Simulation summary

Crystal, Symmetry, Case, Theory, Calculated lowest direct bandgap [eV]
Pb2HfTiO6, I4mm, +2% biaxial strain in the (100) plane, DFT-r2SCAN, 2.966